Computed values

clean Cu(111) vs. amorphous SiO$_{2}$ with 4.1 OH/nm², initial uptake of HfCl4 after the inhibitor trimethoxy(propyl)silane (100 Pa; a full layer wherever it stays), precursor at 10 Pa by transition-state theory on r2SCAN+rVV10 (no better than guessing on published processes) (remark: this method missed its lab check on sticking probabilities; first steps on ideal surfaces, not a film's selectivity; one patch of a glass that a learned potential made; the limits are for a further step that takes 1 s or no time; the slab has a lower form; this approach missed its lab check on selectivity) → lower bound on log10 of the ratio of uptake rates, Cu(111) to SiO$_{2}$, at 150 °C -3.0, lower bound on log10 of the ratio of uptake rates, Cu(111) to SiO$_{2}$, at 250 °C -5.5, lower bound on log10 of the ratio of uptake rates, Cu(111) to SiO$_{2}$, at 350 °C -7.1, upper estimate of log10 of the uptake rate on Cu(111) relative to SiO$_{2}$ at 150 °C 0.0, upper estimate of log10 of the uptake rate on Cu(111) relative to SiO$_{2}$ at 250 °C 0.0, upper estimate of log10 of the uptake rate on Cu(111) relative to SiO$_{2}$ at 350 °C 0.0